First-principles data

formula	case	theory	remark	bond dissociation energy (BDE) at 0 K [eV]
the gas-phase dissociation Si(OMe)4 → Si(OMe)3 + OCH3	-	ωB97M-V//ωB97X-D3(BJ)	not checked against measurements	5.35
the gas-phase dissociation Ni(CO)2(PH3) → Ni(CO)2 + PH3	-	PBE0-D3(BJ)//ωB97X-D3(BJ)	not checked against measurements	1.19
TiF₄(AsH₃) → TiF₃(AsH₃) + F (gas phase)	-	PBE0-D3(BJ)//ωB97X-D3(BJ)	not checked against measurements	5.41
gas-phase dissociation SnCl2(NHMe2) → SnCl(NHMe2) + Cl	-	r2SCAN-D4//ωB97X-D3(BJ)	not checked against measurements	4.19
IrCl₃ → IrCl₂ + Cl (gas phase)	-	PBE0-D3(BJ)//ωB97X-D3(BJ)	not checked against measurements	2.57
GaH₂(OH₂) → GaH(OH₂) + H (gas phase)	-	CCSD(T)//ωB97X-D3(BJ)	not checked against measurements	1.77
reaction CrO₂Cl(NH₂)(g) → CrO₂Cl(g) + NH₂(g)	-	r2SCAN-D4//ωB97X-D3(BJ)	not checked against measurements; the double hybrid and the other functionals disagree	3.16
gas-phase dissociation ScCl2(OiPr) → ScCl2 + OiPr	-	B2GP-PLYP-D3(BJ)//ωB97X-D3(BJ)	not checked against measurements	5.41
reaction ZnH(SH)(g) → ZnH(g) + SH(g)	-	PBE0-D3(BJ)//ωB97X-D3(BJ)	not checked against measurements	3.60
gas-phase dissociation Ta(NEt2) → Ta + NEt2	-	CCSD(T)//ωB97X-D3(BJ)	not checked against measurements; an atom's spin-orbit lowering may be too small	3.53
reaction ZnCl(NH₂)(g) → ZnCl(g) + NH₂(g)	-	ωB97M-V//ωB97X-D3(BJ)	not checked against measurements	3.51
gas-phase dissociation Hf(SiMe3)Cl3 → Hf(SiMe3)Cl2 + Cl	-	r2SCAN-D4//ωB97X-D3(BJ)	not checked against measurements	5.57
the gas-phase dissociation SnCl2(OH2) → SnCl(OH2) + Cl	-	ωB97M-V//ωB97X-D3(BJ)	not checked against measurements	4.17
gas-phase dissociation InMe3(NH3) → InMe2(NH3) + CH3	-	CCSD(T)//ωB97X-D3(BJ)	not checked against measurements	2.84
gas-phase dissociation (SiMeCl2)2 → CH3SiCl2SiCl2 + CH3	parent molecule: 1,1,2,2-tetrachloro-1,2-dimethyldisilane	B2GP-PLYP-D3(BJ)//ωB97X-D3(BJ)	not checked against measurements	3.75
the gas-phase dissociation FeF(CO) → FeF + CO	-	CCSD(T)//ωB97X-D3(BJ)	not checked against measurements; a ground state's spin is unsure	1.21